r2SCAN run on BaSrCr₂O₈ (space group R3̄) finished: average volume of barium atoms by Bader partitioning = 23.6 Å³, average volume of strontium atoms by Bader partitioning = 17.6 Å³, average volume of chromium atoms by Bader partitioning = 7.1 Å³, average volume of oxygen atoms by Bader partitioning = 16.0 Å³